DFT results

monoclinic AsTeSe3 (space group P21/m, monoclinic), electrons by HSE06 + spin-orbit coupling => S (900 K, doping 1e+18 cm⁻³) 5 μV K⁻¹, S (900 K, doping 1e+19 cm⁻³) 5 μV K⁻¹, S (900 K, doping 1e+20 cm⁻³) 6 μV K⁻¹, S (900 K, doping 1e+21 cm⁻³) 10 μV K⁻¹